rVV10 run on trigonal ZrSnSSe3 [#156], under 1.5 GPa (remark: without LO-TO splitting) finished: ω_max(Γ) = 291 cm-1
PBEsol run on SrMg2Bi2 [I4/mmm], +2% biaxial strain in the (001) plane, other dimensions held (remark: without LO-TO splitting) finished: ω_max(Γ) = 230 cm-1
PET-OMat-S (machine-learned potential) run on orthorhombic MoGaO4 [#65] (remark: doubtful: it relaxed to a cell whose proportions differ from the given one's by over 8%) finished: G_VRH = 96.53 GPa, modulus of elasticity (Hill average) = 249.3 GPa, Poisson's ratio (Hill) = 0.292, polycrystalline longitudinal elastic wave velocity v_l = 7.523 km s⁻¹, transverse wave speed c_T in a polycrystalline solid = 4.080 km s⁻¹, Debye temperature Θ_D from the average sound velocity = 610.2 K
PBEsol run on tetragonal GaAl2BN4 [#121], (001) plane strained biaxially by -1% (remark: without LO-TO splitting) finished: ω_max(Γ) = 819 cm-1
PET-MAD-S 1.6 (machine-learned potential) run on Y3Sc3RhSi2 [P-62m] finished: compression modulus = 73 GPa
PBEsol run on tetragonal Sc3In2Sn [#123] finished: cell volume per atom = 21.7 Å³ per atom
r2SCAN+rVV10 run on hexagonal LaAu3Cu2 [#191] finished: cell volume per atom = 18.6 Å³ per atom
HSE06 run on tetragonal TaIr2Cu [#139], (001) plane strained biaxially by -1.6% finished: calculated band gap = 0.00 eV
PBEsol+DMFT run on B2 CoGa [Pm-3m] finished: highest long-lived on-site d-electron moment in the paramagnetic (PM) phase = 0.216 Bohr magnetons, maximum instantaneous local moment of a d shell = 1.370 Bohr magnetons, quasi-particle mass in units of the bare band mass = 1.491
r²SCAN run on monoclinic Al4SnO8 [#12] finished: relative permittivity ε_r (electronic contribution, averaged over directions) = 3.059, directionally averaged long-wavelength refractive index = 1.749
PBEsol run on cubic CrSn4 [#229], using the CrAl4 cell parameters (remark: without LO-TO splitting) finished: ω_max(Γ) = 428 cm-1
PET-OMat-S (machine-learned potential) run on orthorhombic Zr4Pd4Li3Ag [#44] finished: cell volume per atom = 17.6 Å³ per atom
SCAN run on rhombohedral Nb2VS3 [#155] finished: cell volume per atom = 15.0 Å³ per atom
PBEsol run on ZnHfO3 [R-3] finished: low-frequency dielectric constant = 20.9
PBEsol run on tetragonal Cu2ScAlSe4 [#121], (001) plane strained biaxially by +1% finished: lowest zone-center optical phonon frequency (negative if imaginary) = 46.75 cm-1
GFN1-xTB (tight binding) run on tetragonal Si3Ge2Sn [#119], under 2 GPa finished: cell volume per atom = 23.5 Å³ per atom
r²SCAN run on tetragonal Ag4NiAu [#123], using the Rh4NiAu cell parameters finished: mean density of states in a window of roughly ±0.2 eV centred on E_F = 0.362 states/eV per atom
PBEsol run on LuPt [Cmcm] finished: cell volume per atom = 20.3 Å³ per atom
r²SCAN run on monoclinic C5Si3 [#6] finished: calculated band gap = 2.10 eV
HISS run on hexagonal CdYZn4 [#191] (remark: without LO-TO splitting) finished: ω_max(Γ) = 200 cm-1
PET-MAD-S 1.6+D3(BJ) (machine-learned potential) run on LiAlS2 [P-4m2] finished: E_f = -1.53 eV/atom
r²SCAN run on GaAsO4 [I41/amd] finished: E_f = -1.46 eV/atom [experiment: GaAsO4 (P3121): formation enthalpy = -240.6 kcal/mol, or -1.739 eV/atom (298 K)]
r²SCAN run on YAuInAl4 [P4/mmm] finished: calculated band gap = 0.00 eV
PBEsol run on orthorhombic CaS3 [#41] finished: lowest zone-center optical phonon frequency (negative if imaginary) = -55.39 cm-1
r²SCAN run on elpasolite Cs2KCuF6, -2.4% biaxial strain parallel to (111), zero out-of-plane strain finished: lowest zone-center optical phonon frequency (negative if imaginary) = 72.84 cm-1
LDA run on trigonal ZrHfNbN3 [#156], (0001) plane strained biaxially by -2.25% finished: cell volume per atom = 10.8 Å³ per atom
PBEsol run on monoclinic Ca2ZnNi2 [#12] finished: cell volume per atom = 18.4 Å³ per atom
PET-OMat-S (machine-learned potential) run on monoclinic InGa2PAs2 [#8] finished: E_f = -0.30 eV/atom
evGW0@r2SCAN run on triclinic Mg2HgSeTe2 [#1] finished: calculated band gap = 2.24 eV
PBEsol+SOC run on cubic MnTe [#216] (remark: not the ground state) finished: mean density of states in a window of roughly ±0.2 eV centred on E_F = 0.499 states/eV per atom, largest atomic spin magnetic moment = 4.346 Bohr magnetons, largest magnitude of the atomic orbital moment μ_L = 0.024 Bohr magnetons [experiment: MnTe (NiAs type, P63/mmc): ordered moment = 5 μB (for Mn)]
OFR2 run on cubic Si3As4 [#227] finished: E_f = 0.15 eV/atom
GFN1-xTB (tight binding) run on orthorhombic B2NP [#31] (remark: without LO-TO splitting) finished: ω_max(Γ) = 962 cm-1